* RhTi3Hf2 (space group R-3m, #166), Rh-site Co, 1 in 4: DFT (PBEsol) average DOS within approximately ±0.4 eV of the Fermi level 1.172 states/eV per atom
* CuIr7 (space group Fm-3m, #225), neutral vacancy on the Cu sublattice, 32-atom cell: DFT (PBEsol) average DOS within approximately ±0.4 eV of the Fermi level 1.137 states/eV per atom
* In8NiMg2 (space group P4/mmm, #123): DFT (PBEsol) average DOS within approximately ±0.4 eV of the Fermi level 0.416 states/eV per atom
* Ni3Pt2CoFe2 (space group P4mm, #99), neutral Ni-on-Fe antisite defect (next to 4 Co, 4 Ni and 4 Pt), 32-atom cell: r2SCAN+rVV10 average DOS within approximately ±0.4 eV of the Fermi level 0.717 states/eV per atom, spin polarization near the Fermi level -55.76 %, cell spin magnetic moment 41.84 Bohr magnetons, max. atomic spin moment ms 3.306 Bohr magnetons
* MnFe7Pd6Ni2 (space group C2): hybrid DFT (HSE06) average DOS within approximately ±0.4 eV of the Fermi level 0.336 states/eV per atom, spin polarization near the Fermi level -36.86 %, max. atomic spin moment ms 4.078 Bohr magnetons
* InCuY4 (space group P21/m, #11), Y-site Sr (12-fold site), 1 in 16: hybrid DFT (HSE06) average DOS within approximately ±0.4 eV of the Fermi level 0.629 states/eV per atom
* Pd3Tl2S2 (space group R-3m), neutral N interstitial, 28-atom cell: HSE12s average DOS within approximately ±0.4 eV of the Fermi level 0.351 states/eV per atom
* TaVAl (space group Imma), neutral V-on-Ta antisite, 36-atom cell: HSE12s average DOS within approximately ±0.4 eV of the Fermi level 0.600 states/eV per atom